Within PBEsol, BeCdSSe [R3m] (remark: without LO-TO splitting) is found to have a highest-frequency Γ mode without LO–TO splitting of 519 1/cm.
Within r2SCAN+rVV10, ZrRb₂I₆ [#225] is found to have a computed bandgap of 1.95 eV.
Within r2SCAN, RhTaTi₂ [#123] is found to have a formation energy per atom of -0.47 eV/atom.
Pt₃S₄Se₂ [#156] was studied in r2SCAN, where its directionally averaged hole effective mass (harmonic mean) equals 1.027 mₑ.